DFT results

Y2PdGa [P4/mmm], (110) surface, 9.9 Å film
functional: DFT (PBEsol)
remark: doubtful
density of states within about 0.2 eV of the Fermi level: 0.688 states/eV per atom

Mg3PtPd, (001) film, about 9 Å thick ({110} on the underlying tetragonal axes), with Zn for the outermost Mg
functional: HSE06 hybrid DFT
density of states within about 0.2 eV of the Fermi level: 0.332 states/eV per atom

Ca3Cu2Al7 (100) [No. 12], 4.5 Å film
functional: HSE06 hybrid DFT
density of states within about 0.2 eV of the Fermi level: 0.468 states/eV per atom

CaCu2Al, (11-20) film, about 10 Å thick, with Sn for the outermost Al
functional: rev-vdW-DF2
density of states within about 0.2 eV of the Fermi level: 0.463 states/eV per atom

Ta4Mn (110) [No. 87], 10.2 Å film
functional: DFT (PBEsol)
density of states within about 0.2 eV of the Fermi level: 0.916 states/eV per atom

CsRu2As2 [I4/mmm], (101) surface, 7.7 Å film
functional: HSE06 hybrid DFT
density of states within about 0.2 eV of the Fermi level: 0.325 states/eV per atom

Hf4InC2Sb, (11-20) film, about 8 Å thick (on the ordered crystal's own axes), with P for the outermost Sb
functional: DFT (PBEsol)
density of states within about 0.2 eV of the Fermi level: 0.528 states/eV per atom

HfV3In2C2 (11-20) [No. 156], 7.6 Å film
functional: HSE06 hybrid DFT
density of states within about 0.2 eV of the Fermi level: 0.341 states/eV per atom

Y6GaAs2 (10-10) [No. 189], 13.6 Å film
functional: r2SCAN meta-GGA
density of states within about 0.2 eV of the Fermi level: 1.047 states/eV per atom

MnCu4In (10-10) [No. 186], 8.4 Å film
functional: HSE06 hybrid DFT
density of states within about 0.2 eV of the Fermi level: 0.331 states/eV per atom
spin polarisation near the Fermi level: -4.29 %

SrAg3Ga2 [C2/m], (110) surface, 8.2 Å film
functional: HSEsol
density of states within about 0.2 eV of the Fermi level: 0.452 states/eV per atom

YCu4Al2 (101) [No. 139], 7.9 Å film
functional: HSE06 hybrid DFT
remark: doubtful
density of states within about 0.2 eV of the Fermi level: 0.279 states/eV per atom

MgZrNi2 (010) [No. 38], 10.1 Å film
functional: DFT-LDA
density of states within about 0.2 eV of the Fermi level: 0.815 states/eV per atom

In2Au2Sn (010) [No. 11], 4.7 Å film
functional: DFT-LDA
density of states within about 0.2 eV of the Fermi level: 0.672 states/eV per atom

Ti4Mo3, (10-11) film, about 11 Å thick ({433} on the underlying cubic axes)
functional: HSE06 hybrid DFT
density of states within about 0.2 eV of the Fermi level: 0.929 states/eV per atom

CaCuPtGe2 (100) [No. 119], 4.2 Å film
functional: r2SCAN+SOC
density of states within about 0.2 eV of the Fermi level: 0.408 states/eV per atom

Co2NiCu2 [I4mm]
functional: r2SCAN meta-GGA
density of states within about 0.2 eV of the Fermi level: 0.705 states/eV per atom
spin polarisation near the Fermi level: -58.19 %
largest spin moment on one atom: 1.896 μB

IrRh3 [No. 139]
functional: DFT (PBEsol)
density of states within about 0.2 eV of the Fermi level: 1.123 states/eV per atom
mean Fermi velocity: 4.966 10⁵ m/s

PbMn2O6 (11-20) [No. 162], 7.4 Å film
functional: DFT (PBEsol)
remark: not the ground state
density of states within about 0.2 eV of the Fermi level: 0.264 states/eV per atom
spin polarisation near the Fermi level: 35.38 %
largest spin moment on one atom: 2.396 μB

Ni2AuZn, (100) film, about 8 Å thick (on the ordered crystal's own axes), with Ag for the outermost Au
functional: DFT (PBEsol)
remark: doubtful: the cells may differ in a second way, such as a distortion that only some of them made, so their differences needn't come from the stated change
density of states within about 0.2 eV of the Fermi level: 1.026 states/eV per atom
spin polarisation near the Fermi level: -29.33 %
largest spin moment on one atom: 0.177 μB

Hf3Ir2RhAl3 [No. 189]
functional: DFT (PBEsol)
density of states within about 0.2 eV of the Fermi level: 0.488 states/eV per atom

MgAuSb, (110) film, about 11 Å thick (on the ordered crystal's own axes), with Cd for the outermost Mg
functional: DFT (PBEsol)
density of states within about 0.2 eV of the Fermi level: 0.246 states/eV per atom

NbRu2Fe (110) [No. 123], 11.0 Å film
functional: DFT (PBEsol)
density of states within about 0.2 eV of the Fermi level: 0.913 states/eV per atom
spin polarisation near the Fermi level: -6.02 %
largest spin moment on one atom: 3.072 μB

Y3PdZn2 (110) [No. 123], 9.9 Å film
functional: DFT-LDA
density of states within about 0.2 eV of the Fermi level: 0.854 states/eV per atom

NiCuZnAl (110) [No. 99], 6.1 Å film
functional: HISS
remark: doubtful
density of states within about 0.2 eV of the Fermi level: 0.263 states/eV per atom

ScRu2Bi (110) [No. 225], 4.5 Å film
functional: mBEEF
density of states within about 0.2 eV of the Fermi level: 0.749 states/eV per atom

SrLaGa2 [P21/m], (010) surface, 4.3 Å film
functional: r2SCAN meta-GGA
remark: doubtful
density of states within about 0.2 eV of the Fermi level: 0.653 states/eV per atom

B2 LaTl
functional: DFT (PBEsol)
density of states within about 0.2 eV of the Fermi level: 0.938 states/eV per atom
mean Fermi velocity: 2.670 10⁵ m/s

Au2In3, (0001) film, about 13 Å thick, with Sn for the outermost In
functional: r2SCAN meta-GGA
density of states within about 0.2 eV of the Fermi level: 0.474 states/eV per atom

SrIrRh2Ga4 [R-3m], (10-10) surface, 6.1 Å film
functional: BLYP
density of states within about 0.2 eV of the Fermi level: 0.592 states/eV per atom

Sc2MoSi2 [No. 127]
functional: DFT (PBEsol)
density of states within about 0.2 eV of the Fermi level: 0.606 states/eV per atom
shear modulus (Hill average): 92.87 GPa
Young's modulus (Hill average): 226.6 GPa
elastic constant C11: 285.1 GPa
elastic constant C12: 89.08 GPa
elastic constant C13: 83.08 GPa

RhInBi (110) [No. 216], 20.5 Å film
functional: DFT-LDA
density of states within about 0.2 eV of the Fermi level: 0.498 states/eV per atom